Simulation summary

amorphous form of InGaZnO₄, In atom (bonded to 6 O; 3.90 Å from the defect) at interstitial H (charge +1; as a hydroxyl; nearest metals Ga at 2.3 Å, Zn at 2.5 Å, Zn at 2.5 Å, In at 2.6 Å and Zn at 2.7 Å)
functional: LAK on r²SCAN geometries
remark: such values missed their lab check, which had only other elements; a learned potential made the glass
¹¹⁵In NQCC (C_Q): 213 MHz